Simulation summary

Crystal  Theory  Valence band lineup (AlSb measured from BiOI) [eV]  Conduction band lineup (AlSb measured from BiOI) [eV]
zinc-blende AlSb (110)/tetragonal BiOI (001) heterojunction, coincidence cell 2  r²SCAN+rVV10 with HSE06 band edges  1.88  1.42